With r2SCAN+rVV10, we obtain for R-3m RbDyO2(10-14) on Fd-3m La2Zr2O7(110) a separation work of 1.11 J m-2, a minimum distance across the interface d_min of 2.01 Å and an interface dipole potential of -0.862 eV.

Calculations on Sc6Mg2O in Fm-3m with PBEsol yield a V/N of 20.3 A^3/atom.

Calculations on cubic SnF3(100)/cubic SrTiO3(100) with r2SCAN+rVV10 with HSE06 band edges yield a valence-band offset (SnF3 minus SrTiO3) of 0.884 eV and a conduction-band offset (SnF3 minus SrTiO3) of 1.52 eV.

Calculations on B1 MgO(100)/orthorhombic In4Se3(010) with r2SCAN+rVV10 with HSE06 band edges yield a valence-band offset (MgO minus In4Se3) of -2.10 eV and a conduction-band offset (MgO minus In4Se3) of 3.97 eV.

With r2SCAN+rVV10, we obtain for hcp Er(0001) with a rhombohedral PdCoO2(01-12) overlayer a separation work of 4.55 J m-2, a minimum distance across the interface d_min of 2.04 Å and an interfacial contact potential of 1.55 eV.

Calculations on BaCd2P2 in P-3m1 with HSE06 with spin-orbit coupling where it matters, averaged at 300 K, over all directions yield an average effective mass of holes with the HSE06 hybrid functional of 0.45 mₑ.

With a dielectric-dependent hybrid + SOC, we obtain for the junction between PbGeO3 and NaSbO3 grown on NaSbO3(001) (remark: this method failed a lab check: barrier for electrons) a conduction-band offset (NaSbO3 minus PbGeO3) of 1.22 eV.

With r2SCAN+rVV10, we obtain for cubic PbSe(100) with a cubic BaS(100) overlayer, lattice match 2 a separation work of 0.442 J m-2, a minimum distance across the interface d_min of 2.86 Å and an interface dipole potential of -0.928 eV.

With r2SCAN+rVV10 with HSE06 band edges, we obtain for Fm-3m Co2MnSi(110) on F-43m SiGe(110) (remark: this method failed a lab check: a barrier's change between two metals on one substrate) an electron Schottky barrier of 0.623 eV and a hole Schottky barrier of 0.385 eV.

With r2SCAN, we obtain for CoHf6Ge2 in P-62m a compression modulus of 139 GPa.

Calculations on half-Heusler YNiSb(100) with a cubic PbTiO3(100) overlayer with r2SCAN+rVV10 yield a separation work of 1.60 J m-2, a minimum distance across the interface d_min of 1.83 Å and an interface dipole potential of -0.207 eV.

Calculations on P63/mmc La(0001) on Pm-3m ScPt3(111) with r2SCAN+rVV10 yield a separation work of 3.44 J m-2, a minimum distance across the interface d_min of 2.69 Å and an interfacial contact potential of -1.54 eV.

With r2SCAN, we obtain for SnTl3Ca4 in P4/mmm a compression modulus of 38 GPa.

Calculations on Fm-3m Rh(100) on Fm-3m VN(100) with r2SCAN+rVV10 yield a separation work of 2.86 J m-2, a minimum distance across the interface d_min of 2.07 Å and an interfacial contact potential of 1.47 eV.

Calculations on V(110) on a Sr2TiO4(001) (K2NiF4 type) substrate with r2SCAN+rVV10 (remark: this method failed a lab check: a work of adhesion's change between two substrates) yield an ideal work of separation (W_sep) of 1.64 J m-2, an interfacial work of adhesion (bounded above by 2γ of the metal) of 1.64 J m-2 and a contact angle θ of 116 °.

Calculations on tetragonal AlInAs2(100) [zincblende (110)] with a cubic CuI(110) overlayer with r2SCAN+rVV10 yield a separation work of 1.03 J m-2, a minimum distance across the interface d_min of 2.31 Å and an interface dipole potential of -0.360 eV.